Computed values

1. Ca-alloyed rock-salt BaO containing 4 Ca in place of Ba per 16 formula units, SQS, no configurational averaging, zero stress, space group: P1: r²SCAN+rVV10 (remark: not checked against measurements) Ca effective coordination number 5.2, Δr_max(Ca) from the ideal site 0.40 Å, Δr_max(O) from the ideal site 0.39 Å